First-principles data

Ni2Cr2Ge2O9 (P-3c1), temperature: 300, mass of: Cr, mass: 27.0; Boltzmann equation in r2SCAN+U, with Cr's mass set to 27; average phonon linewidth-to-frequency ratio at 300 K from the r2SCAN+U Boltzmann transport equation with the mass of one element modified: 0.93 %; fraction of κL due to wave-like tunneling at 300 K from the r2SCAN+U Boltzmann transport equation with one element's atomic mass altered: 2.91 %; relative contribution of four-phonon processes to the scattering of heat-carrying modes at 300 K, from the r²SCAN+U Boltzmann transport equation with the atomic mass of one element modified: 2.3 %; Λ50 at 300 K (phonon BTE, r2SCAN+U, mass of one element changed): 112.9 nm
CuPN2 (I-4m2); r2SCAN meta-GGA; volumetric mass density: 4.81 g/cm³; formation energy with respect to competing phases: 136 meV atom⁻¹; energy of cohesion: 4.36 eV atom⁻¹